trigonal Mg<sub>2</sub>CdHgTe<sub>4</sub>(11-20) surface [P3m1], 11.4 Å thick film by PET-OMAD-S (machine-learned potential) -> surface energy 0.25 J/m2
orthorhombic Rh<sub>6</sub>NiAl<sub>5</sub>(010) surface [Cmmm], 18.8 Å thick film by GGA-PBEsol -> surface energy 2.25 J/m2
monoclinic BiAlTe<sub>3</sub>(001) surface [P2<sub>1</sub>/m], 21.4 Å thick film by r2SCAN+D3(BJ)-ATM -> surface energy 0.40 J/m2
tetragonal Fe<sub>5</sub>Co<sub>3</sub>Pt<sub>2</sub>(110) surface [P4/mmm], 7.7 Å thick film by GGA-PBEsol -> surface energy 2.61 J/m2
tetragonal TaNb<sub>2</sub>Ge<sub>2</sub>(101) surface [P4/mbm], 9.4 Å thick film by HSE (remark: doubtful: it includes the strain energy of another functional's geometry) -> surface energy 2.26 J/m2
tetragonal Zr<sub>2</sub>PdGa(110) surface [P4/mmm], 8.5 Å thick film by PET-OMat-S (machine-learned potential) -> surface energy 1.33 J/m2
tetragonal Y<sub>2</sub>HfP<sub>3</sub>(100) surface [I4/mmm], 11.6 Å thick film by GGA-PBEsol -> surface energy 1.57 J/m2
Mg4IrCu2 [R-3m], (0001) surface, 14.1 Å film by MACE-MPA-0 (machine-learned potential) -> surface energy 0.81 J/m2
tetragonal Ta<sub>2</sub>Ru<sub>3</sub>(110) surface [I4/mmm], 4.5 Å thick film by rMS-RPBEl (remark: doubtful: it includes the strain energy of another functional's geometry) -> surface energy 2.30 J/m2
orthorhombic cobalt monogermanide(100) surface [Pnma], 13.4 Å thick film by GGA-PBEsol -> surface energy 2.59 J/m2
monoclinic W<sub>2</sub>Mo<sub>8</sub>Cr(001) surface [C2/m], 13.4 Å thick film by r²SCAN -> surface energy 3.73 J/m2
trigonal Ta<sub>2</sub>Nb<sub>2</sub>CN<sub>3</sub>(11-20) surface [P-3m1], 7.7 Å thick film by optB88-vdW (remark: doubtful: it includes the strain energy of another functional's geometry) -> surface energy 2.76 J/m2
tetragonal Ta<sub>2</sub>MoPd(110) surface [P4/mmm], 9.1 Å thick film by r2SCAN+SOC -> surface energy 2.34 J/m2
monoclinic Mg<sub>5</sub>In<sub>2</sub>Sn<sub>2</sub>(001) surface [C2/m], 12.4 Å thick film by r²SCAN -> surface energy 0.60 J/m2
Ru5RhPt2 [P3m1], (11-20) surface, 4.1 Å film by GGA-PBEsol -> surface energy 3.16 J/m2
orthorhombic YSc<sub>2</sub>PtGa<sub>3</sub>Ge<sub>2</sub>(010) surface [Amm2], 17.8 Å thick film by GGA-PBEsol -> surface energy 1.05 J/m2
tetragonal Sr<sub>4</sub>Ag(001) surface [I4/m], 6.0 Å thick film by PET-OMat-S (machine-learned potential) -> surface energy 0.39 J/m2
tetragonal Nb<sub>4</sub>VGe<sub>3</sub>(100) surface [I4/mcm], 10.0 Å thick film by HSE12s (remark: doubtful: it includes the strain energy of another functional's geometry) -> surface energy 2.71 J/m2
orthorhombic YB<sub>2</sub>C(010) surface [Pbam], 10.2 Å thick film by GGA-PBEsol -> surface energy 3.02 J/m2
tetragonal NaMg<sub>2</sub>InSe<sub>4</sub>(100) surface [I-42m], 15.6 Å thick film by r²SCAN -> surface energy 0.63 J/m2
cubic TaMnRuGa(110) surface [F-43m], 4.3 Å thick film by r²SCAN (remark: doubtful: it includes the strain energy of another functional's geometry) -> surface energy 1.87 J/m2
monoclinic CaPtGe(001) surface [P2<sub>1</sub>/c], 7.0 Å thick film by PET-OMAD-S (machine-learned potential) -> surface energy 1.25 J/m2
ZrCu2Si2 [I4/mmm], (100) surface, 11.2 Å film by r2SCAN+SOC (remark: doubtful: it includes the strain energy of another functional's geometry) -> surface energy 1.84 J/m2
trigonal TaWMo<sub>2</sub>P<sub>4</sub>(11-20) surface [P3m1], 4.8 Å thick film by GGA-PBEsol -> surface energy 2.51 J/m2